MgMnS4V (Imm2) was studied in r2SCAN (remark: metallic, and in good metals electrons carry most of the heat), where its K/G equals 3.25, its speed of longitudinal sound waves equals 5.89 km/s, its S-wave velocity VS equals 2.75 km/s, its average sound speed v_avg equals 3.10 km/s, its Debye temp. equals 344 K and its minimum lattice contribution to the thermal conductivity equals 0.88 W m⁻¹ K⁻¹.

I2Te2Th (C2/m) was studied in r2SCAN+rVV10, where its K/G equals 1.70, its speed of longitudinal sound waves equals 2.21 km/s, its S-wave velocity VS equals 1.27 km/s, its average sound speed v_avg equals 1.41 km/s, its Debye temp. equals 123 K and its minimum lattice contribution to the thermal conductivity equals 0.23 W m⁻¹ K⁻¹.

O11Sr6Ta2 (P1) was studied in r2SCAN, where its K/G equals 1.99, its speed of longitudinal sound waves equals 5.27 km/s, its S-wave velocity VS equals 2.89 km/s, its average sound speed v_avg equals 3.22 km/s, its Debye temp. equals 385 K and its minimum lattice contribution to the thermal conductivity equals 0.99 W m⁻¹ K⁻¹.

PdRh5Te8 (F-43m) was studied in r2SCAN (remark: metallic, and in good metals electrons carry most of the heat), where its K/G equals 4.58, its speed of longitudinal sound waves equals 3.90 km/s, its S-wave velocity VS equals 1.60 km/s, its average sound speed v_avg equals 1.82 km/s, its Debye temp. equals 188 K and its minimum lattice contribution to the thermal conductivity equals 0.48 W m⁻¹ K⁻¹.

Within r2SCAN+rVV10, CaSe6Sn5 (C2/m) is found to have a K/G of 1.77, a speed of longitudinal sound waves of 4.09 km/s, a S-wave velocity VS of 2.32 km/s, an average sound speed v_avg of 2.58 km/s, a Debye temp. of 257 K and a minimum lattice contribution to the thermal conductivity of 0.54 W m⁻¹ K⁻¹.

Within r2SCAN, GaTb (Cmcm) (remark: metallic, and in good metals electrons carry most of the heat) is found to have a K/G of 1.56, a speed of longitudinal sound waves of 4.10 km/s, a S-wave velocity VS of 2.41 km/s, an average sound speed v_avg of 2.68 km/s, a Debye temp. of 276 K and a minimum lattice contribution to the thermal conductivity of 0.60 W m⁻¹ K⁻¹.

Within r2SCAN, Ga4PdPt (P4/mmm) (remark: metallic, and in good metals electrons carry most of the heat) is found to have a K/G of 5.84, a speed of longitudinal sound waves of 4.03 km/s, a S-wave velocity VS of 1.50 km/s, an average sound speed v_avg of 1.71 km/s, a Debye temp. of 196 K and a minimum lattice contribution to the thermal conductivity of 0.58 W m⁻¹ K⁻¹.

MgSc6Sn (P4/mmm) was studied in r2SCAN (remark: metallic, and in good metals electrons carry most of the heat), where its K/G equals 1.56, its speed of longitudinal sound waves equals 5.55 km/s, its S-wave velocity VS equals 3.26 km/s, its average sound speed v_avg equals 3.61 km/s, its Debye temp. equals 375 K and its minimum lattice contribution to the thermal conductivity equals 0.82 W m⁻¹ K⁻¹.